DFT results

We ran optB88-vdW+U on SrCo2CuO4 (P4/mmm) (remark: doubtful: it includes the strain energy of another functional's geometry) and found that its energy of mixing from SrCu3O4 and SrCo3O4 in the P4/mmm structure is -33.44 meV/atom.